First-principles data

Calculations on Si-for-Sn substitution in a freestanding 1T-phase SnS2 monolayer with HSE06 (remark: a lower bound, as the guest's own compounds aren't counted; not checked against measurements) yield a formation energy when neutral (Sn-rich, with Si from diamond-structure Si) of -0.08 eV and a formation energy when neutral (S-rich, with Si from diamond-structure Si) of -1.44 eV. With r2SCAN, we obtain for an O atom (bonded to 3 In and 1 Zn; 3.07 Å from the defect) (the highest in coupling of 3 such) at interstitial H (charge -1; as a hydroxyl; nearest metals Zn at 2.3 Å, Zn at 2.5 Å, In at 2.6 Å, In at 2.6 Å and In at 2.9 Å) in amorphous In-Ga-Zn-O (In:Ga:Zn = 3:1:2) (remark: such values missed their lab check; a learned potential made the glass; it may ionize in a larger cell; metals trap two of the electrons, and in HSE06 such forms are almost never as stable as charge +1) a quadrupole coupling C_Q of ¹⁷O of 4.21 MHz and a field-gradient asymmetry η of 0.61.